DFT results

Crystal; Method; Remark; Result
ThRh3(111) (Pm-3m)/Si3N4(10-10) (P63/m) stack; r2SCAN+rVV10 with HSE06 band edges; this method failed a lab check: a barrier's change between two metals on one substrate; "electron barrier height 3.84 eV; hole barrier height 1.95 eV"
P42/mnm IrO2(100) on F-43m NbRuSb(110); r2SCAN+rVV10; this method failed a lab check: work of separation; interface separation energy 3.48 J m⁻²
Al(111) deposited on YF3(001) (β-YF3 structure); r2SCAN+rVV10 with HSE06 band edges; -; electron barrier height 3.35 eV
BaBr2(001) (Pnma)/SrHBr(001) (P4/nmm) interface; r2SCAN+rVV10; -; "interface separation energy 0.28 J m⁻²; minimum interfacial distance 3.35 Å; interfacial dipole shift -0.21 eV"
Sn/SiGe(110) Schottky junction; r2SCAN with HSE06 band edges; -; "electron barrier height 0.80 eV; hole barrier height 0.24 eV"
TaS2/InAs(001) Schottky junction; r2SCAN with HSE06 band edges; this method failed its lab check; "electron barrier height -0.29 eV; hole barrier height 0.54 eV"
Si0.03125Ge0.96875/In0.3125Al0.1875Ga0.5P interface, coherently strained to (110)-oriented Ge; HSE06 with spin–orbit coupling; -; "barrier height for holes going from Si0.03125Ge0.96875 to In0.3125Al0.1875Ga0.5P 1.111 eV; calculated band gap of Si0.03125Ge0.96875 0.724 eV; calculated band gap of In0.3125Al0.1875Ga0.5P 2.205 eV"
interface between crystalline Ni3Nb and a-Al2O3, with 4.5 O/nm² at the interface; r²SCAN; a learned potential made the glass; "electrode work function (WF) after interface cleavage 5.055 eV; unrelaxed interfacial separation energy per unit area 2.723 J m⁻²"
interface between crystalline HfTaN2 and a-Al2O3, with 7 O/nm² at the interface; r2SCAN with HSE06 band edges; "a learned potential made the glass; doubtful"; hole barrier height 3.358 eV
interface between crystalline W3Ir and a-ZrO2, with 4.5 O/nm² at the interface; r2SCAN with HSE06 band edges; "a learned potential made the glass; doubtful"; hole barrier height 3.316 eV
I-4 ZnGa2S4(100) on Pbcn Rh2O3(100); r2SCAN+rVV10; -; "interface separation energy 1.00 J m⁻²; minimum interfacial distance 2.21 Å; interfacial dipole shift 1.74 eV"
Ni3Sn4(001) (C2/m)/Mg3NF3(100) (Pm-3m) interface; r2SCAN+rVV10; this method failed a lab check: work of separation; interface separation energy 0.68 J m⁻²